Sr₂SbBr in R3̄m, (112̄0) slab, 4.7 Å thick film | HSE12 | electron affinity χ: 2.34 eV
La₃RhIn₃Sn₂ in P6̄2m, (101̄0) slab, 6.6 Å thick film | PBEsol | work function Φ: 3.47 eV